First-principles data

Within DFT-r2SCAN, MgRh₂Al [Fm3̄m] is found to have a lowest formation energy of an A_B + B_A antisite defect pair of 0.11 eV.
Within DFT-r2SCAN, PbCdF₄ [P4/mmm] is found to have a ΔH_f of -2.50 eV atom⁻¹.
Within HSE06+D3, zinc indium selenide (ZnIn₂Se₄) [P2₁/m] is found to have a magnetic moment per atom of 0.00 μ_B/atom.
Lu₄Ir₂Sb₃ [P3̄m1] was studied in DFT-r2SCAN (remark: the magnetic order is undecided), where its magnetic moment per atom equals 0.08 μ_B/atom.
PtZnSn [Pnma] was studied in r2SCAN+rVV10, from the optical spectrum, where its intraband plasma energy ħω_p equals 5.98 eV.
K₃InBiAs [Pmc2₁] was studied in DFT-r2SCAN, where its D_calc equals 4.26 g cm⁻³, its energy above the lowest-energy combination of other phases equals 28 meV per atom, its atomization energy per atom equals 2.22 eV atom⁻¹ and its electronic DOS g(E_F) equals 0.01 per eV per atom.
Within DFT-r2SCAN, Li₁₀Hf₂MoN₈ [P2₁] is found to have a ΔH_f of -1.05 eV atom⁻¹.
ordered Cs₀.₅Li₀.₅Cl [P4/nmm] was studied in DFT-HSE06, where its computed lowest direct bandgap equals 6.72 eV.
layered perovskite neodymium dititanate (start: r²SCAN) was studied in GW (G0W0 from r2SCAN) (remark: 4f levels left out), where its computed E_g equals 4.93 eV.
ThPaW₂B₄ [Pmn2₁] was studied in DFT-r2SCAN, where its Fermi velocity (RMS average) equals 1.95 10⁵ m/s.
HfTc2Sb [Fm-3m] was studied in PBEsol with the coupling to phonons, where its Sommerfeld coefficient equals 6.83 mJ/(mol K²).
Within r2SCAN+rVV10, CsInSiF₆ [P3m1] is found to have a D_calc of 4.31 g cm⁻³, an energy above the lowest-energy combination of other phases of 10 meV per atom and an atomization energy per atom of 4.62 eV atom⁻¹.
GeCl2 [P21/c] was studied in optB86b-vdW, where its mean atomic volume equals 27.1 A^3/atom.
LiSrP [P6₃/mmc] was studied in DFT-r2SCAN, where its mean atomic volume equals 22.2 A^3/atom.
Within DFT-PBEsol, ScIrC [P2₁3] is found to have a logarithmic average phonon frequency ω_log of 20.5 meV, a London penetration depth λ_L in the clean limit of 97 nm, a clean-limit coherence length of 106 nm, a relative width of the superconducting gap distribution on the Fermi surface of 22 % and a λ × mean-squared phonon energy of 669 meV².
Cs₂Hg₃PbBi₄ [P4mm] was studied in r2SCAN+rVV10, from the optical spectrum, where its intraband plasma energy ħω_p equals 3.97 eV.
LiGeBr₃ [R3c] was studied in r2SCAN+rVV10, where its mean atomic volume equals 27.6 A^3/atom.
Within DFT-r2SCAN, La₂AlSiH₃ [Amm2] is found to have a ΔH_f of -0.70 eV atom⁻¹.
TcAs [Pnma] (compare: mixture) was studied in LDA against the same mixture, where its ΔE_LDA vs. competing-phase mixture equals 5 meV per atom.
Hf3Zr3N [R3] was studied in DFT-PBEsol, where its thermal pressure coefficient at 300 K (PBEsol) equals 2.39 MPa/K and its absolute value of the thermal pressure coefficient at 300 K (PBEsol) equals 2.39 MPa/K.
Within DFT-HSE06, In₃P₂SBr [Pmn2₁] is found to have a computed E_g of 1.74 eV.
Sc2PbC [P63/mmc] was studied in r2SCAN+rVV10, where its D_calc equals 6.91 g cm⁻³, its energy above the lowest-energy combination of other phases equals -72 meV per atom, its atomization energy per atom equals 5.58 eV atom⁻¹ and its electronic DOS g(E_F) equals 0.50 per eV per atom.
Within GW (G0W0 from r2SCAN), Hg₃SiSe₂F₆ [P3̄m1] is found to have a computed E_g of 5.06 eV.
Within r2SCAN+rVV10, mercury indium sulfide (HgIn₂S₄) [Fd3̄m] is found to have a CBM effective mass of 0.10 m₀.
ScRh₂In [Fm3̄m] was studied in phonons alone in r2SCAN, at 300 K, where its mean free path of conduction electrons at 300 K with the r2SCAN meta-GGA equals 40.4 nm.
Within r2SCAN+rVV10, NdNiSb [P63/mmc] (remark: 4f moments left out) is found to have a magnetic moment per atom of 0.00 μ_B/atom.
Within r2SCAN+rVV10, SrAgBi [P6₃/mmc] is found to have a D_calc of 7.58 g cm⁻³, an energy above the lowest-energy combination of other phases of -33 meV per atom, an atomization energy per atom of 3.27 eV atom⁻¹ and an electronic DOS g(E_F) of 0.01 per eV per atom.
Within DFT-HSE06, Li₆MgBr₆Cl₂ [Imm2] is found to have a computed lowest direct bandgap of 6.07 eV.
Within DFT-r2SCAN, NaCa(CN₂)(N₃) [P2/m] is found to have a magnetic moment per atom of 0.00 μ_B/atom.
Within DFT-r2SCAN, RuOsSi₂ [Fm3̄m] is found to have an intrinsic resistivity at 300 K of 4.2 μΩ cm.
Within DFT-r2SCAN, K2ThC6Sb2 [P-3m1] is found to have a magnetic moment per atom of 0.00 μ_B/atom.
monobasic lead sulfate (Pb₂O(SO₄)) [C2/m] was studied in DFT-r2SCAN, where its magnetic moment per atom equals 0.00 μ_B/atom.